Simulation summary

1. a Ga dangling bond (backed by three As) near the interface of Al2O3 on In0.5Ga0.5As(110), 1.2 Å into the In0.5Ga0.5As from interface 1, the upper (110) face of In0.5Ga0.5As against Al2O3, total charge +1, reaction: Ga-H + H in a bond of the channel → bare Ga + H2: HSE (remark: one path at one site in one model; the bonds that change differ from those named; not checked against measurements) energy of the transition state relative to the neutral dangling bond alone, H2 in the gas and a hole at the valence edge of In0.5Ga0.5As 0.44 eV, energy of the final state relative to the neutral dangling bond alone, H2 in the gas and a hole at the valence edge of In0.5Ga0.5As -0.83 eV